With HSE06's form, we obtain for tetragonal ordered Mg$_{0.75}$Zn$_{0.25}$O in I4/mmm a fraction of exact exchange satisfying Koopmans' condition of 41.5 % and a level of the hole's orbital when empty less that when filled, in HSE06 of -1.05 eV.